We ran rMS-RPBEl on PtAuPb₂ in P3̄m1 and found that its ΔH_f is -0.15 eV per atom.
We ran r²SCAN on MgCu₂ZnO₄ in Pmm2 (ordered, space group Pmm2, 33% unlike pairs) and found that its density of states within about 0.4 eV of the Fermi energy is 0.545 states/eV per atom and its energy relative to the Pmm2 ordering with 100% unlike pairs is 48.44 meV/atom.
We ran rVV10 on CI₃F₃Sn in C2/m (remark: doubtful) and found that its directional harmonic mean hole mass ⟨1/m_h*⟩⁻¹ is 1.333 m_0.
When Zn2GePbAs4 in I-42m is calculated with r²SCAN, the V/N is 24.5 A^3/atom.
When Fe₃Pt₄Si in I4/mmm is calculated with r²SCAN, the polycrystalline shear wave velocity is 2.167 km/s and the elastic Debye temperature θ_D is 302.3 K.
We ran GGA-PBEsol on FeCo₆Pt₇ in C2/m and found that its a is 8.251 Å, its lattice parameter b is 3.761 Å, its lattice constant c is 11.87 Å, its density ρ is 16.21 g/cm³, its average distance from each atom to its closest neighbor is 2.622 Å and its conventional unit cell angle β is 99.08 degrees.
When BaCu₃O₄ in Cmmm (+1.5% uniaxial strain parallel to [001]) is calculated with GGA-PBEsol, the density of states within about 0.2 eV of the Fermi energy is 0.338 states/eV per atom, the spin polarisation in the vicinity of the Fermi level is 1.43 % and the uniaxial stress σ (positive in tension) is 0.877 GPa.
We ran HSE on Pd₃Sb₄ in C2/m (pressurized to 7.5 GPa) and found that its calculated E_gap is 0.00 eV.